Computed values

We ran PET-MAD, harmonic, on a structure that the potential relaxed and DFT didn't on SnNb4B2 [I4/mcm, #140] (element: Sn) and found that its root-mean-square displacement of Sn along one axis at 298 K by a learned potential is 0.074 Å.